Benchmark for ilmenite-type MnNiO3 (R-3)

Lattice constant c
- calculated, HSE06: 13.62 Å
- calculated, PBEsol: 13.35 Å
- calculated, PBE: 13.59 Å
- calculated, r²SCAN: 13.52 Å
- expt.: 13.601 Å (ilmenite, 298 K)
- expt.: 13.582 Å (ilmenite)